Calculated properties

Q: What does r2SCAN give for an In atom (bonded to 6 O; to 5 O without the defect; 3.37 Å from the defect) at an O vacancy (charge +2; the missing O was bonded to 3 Ga; nearest metals Ga at 2.1 Å, Ga at 2.4 Å, Ga at 2.5 Å, In at 3.2 Å and Ga at 3.3 Å) in amorphous In-Ga oxide (In:Ga = 1:2) (remark: such values missed their lab check, which had only other elements; a learned potential made the glass)?
A: The ¹¹⁵In nuclear quadrupole coupling constant (C_Q) is -114 MHz and the η$_Q$ is 0.88.

Task: estimate the HSE06 on r²SCAN geometries result for an In atom (bonded to 4 O; 2.97 Å from the defect) at an O vacancy (charge +2; the missing O was bonded to 3 In; nearest metals In at 1.9 Å, In at 2.1 Å, In at 3.0 Å, In at 3.6 Å and In at 3.7 Å) in indium zinc oxide (amorphous, 5 In per 1 Zn) (remark: such values missed their lab check, which had only other elements; a learned potential made the glass; includes a lasting rearrangement of the glass).
Answer: ¹¹⁵In nuclear quadrupole coupling constant (C_Q) -194 MHz

Task: estimate the r²SCAN with semicore states result for an In atom (bonded to 6 O at 2.10 to 2.28 Å) in a-InGaZnO (In:Ga:Zn = 3:1:1) (defect-free, melt-quenched sample 7) (remark: such values missed their lab check, which had only other elements; a learned potential made the glass).
Answer: ¹¹⁵In nuclear quadrupole coupling constant (C_Q) 203 MHz

Q: What does r2SCAN give for an In atom (bonded to 5 O; to 6 O without the defect; 3.88 Å from the defect) at an O vacancy holding one H (charge +1; as H on metal; the missing O was bonded to 2 In and 2 Ga; nearest metals Ga at 2.0 Å, In at 2.0 Å, In at 2.2 Å, Ga at 2.5 Å and Ga at 3.7 Å) in amorphous In-Ga oxide (In:Ga = 2:1) (remark: such values missed their lab check, which had only other elements; a learned potential made the glass)?
A: The ¹¹⁵In nuclear quadrupole coupling constant (C_Q) is 343 MHz and the η$_Q$ is 0.42.